First-principles data

Formula	Theory	Remark	Result
SnO(001)/Pb2OClF(010) interface	r²SCAN+rVV10	-	interface separation energy 0.208 J/m2; shortest nearest-neighbor distance across the interface 3.12 Å; interfacial dipole energy -0.0600 eV
Pt2Ge3(100)/Ni3Sn4(20-1) interface	r²SCAN+rVV10	-	interface separation energy 2.29 J/m2; shortest nearest-neighbor distance across the interface 2.35 Å; contact potential difference Φ(Pt2Ge3) − Φ(Ni3Sn4) 0.156 eV
cubic HfO2(110)/ThS2(011) interface	r²SCAN+rVV10	-	interface separation energy 2.03 J/m2; shortest nearest-neighbor distance across the interface 2.29 Å; interfacial dipole energy -1.53 eV
SrTiN2(001)/CaSnF6(11-20) interface	r²SCAN+rVV10	-	interface separation energy 1.07 J/m2; shortest nearest-neighbor distance across the interface 2.01 Å; interfacial dipole energy -2.05 eV
Ca3WO6(10-1)/CuInSe2(110) interface	r²SCAN+rVV10	-	interface separation energy 1.03 J/m2; shortest nearest-neighbor distance across the interface 1.95 Å; interfacial dipole energy -0.934 eV
Fm-3m Au(111) on P63/mmc MoTe2(0001)	r²SCAN+rVV10	this method failed a lab check: work of separation	interface separation energy 0.836 J/m2
hexagonal BN(0001)/Mg3Sb2(01-11) interface, fit 3	r²SCAN+rVV10	-	interface separation energy 0.176 J/m2; shortest nearest-neighbor distance across the interface 3.53 Å; interfacial dipole energy -0.140 eV
Cmcm AgCuS(010) on P4mm BaTiO3(100)	r²SCAN+rVV10	-	interface separation energy 0.501 J/m2; shortest nearest-neighbor distance across the interface 2.57 Å; interfacial dipole energy -0.722 eV
NdB6(111)/WC(11-20) interface	r²SCAN+rVV10	-	interface separation energy 3.38 J/m2; shortest nearest-neighbor distance across the interface 1.65 Å; contact potential difference Φ(NdB6) − Φ(WC) -0.635 eV
MnTe(11-20)/HfS2(0001) interface	r²SCAN+rVV10	-	interface separation energy 0.267 J/m2; shortest nearest-neighbor distance across the interface 3.74 Å; interfacial dipole energy -0.263 eV
SrF2(111)/Pd(001) interface	r²SCAN+rVV10	this method failed a lab check: a work of adhesion's change between two substrates	work of interfacial separation per unit area 0.610 J/m2; W_adh (upper limit 2 × metal surface energy) 0.608 J/m2; equilibrium contact angle 135 deg
Fm-3m BaS(100) on R-3m Ba2PCl(10-14)	r²SCAN+rVV10	-	interface separation energy 0.903 J/m2; shortest nearest-neighbor distance across the interface 3.15 Å; interfacial dipole energy 0.0520 eV
Li(100)/HoMg(100) interface, fit 4	r²SCAN+rVV10	-	interface separation energy 1.31 J/m2; shortest nearest-neighbor distance across the interface 3.14 Å; contact potential difference Φ(Li) − Φ(HoMg) 0.0431 eV
Fm-3m SrSe(100) on I-42d CuGaS2(110)	r²SCAN+rVV10	-	interface separation energy 0.463 J/m2; shortest nearest-neighbor distance across the interface 2.52 Å; interfacial dipole energy -1.60 eV
TaO2(100)/CoSi(110) interface	r²SCAN+rVV10	-	interface separation energy 1.46 J/m2; shortest nearest-neighbor distance across the interface 1.69 Å; contact potential difference Φ(TaO2) − Φ(CoSi) -0.498 eV
Au(100)/LaSeF(10-14) interface, fit 3	r²SCAN+rVV10	this method failed a lab check: work of separation	interface separation energy 1.03 J/m2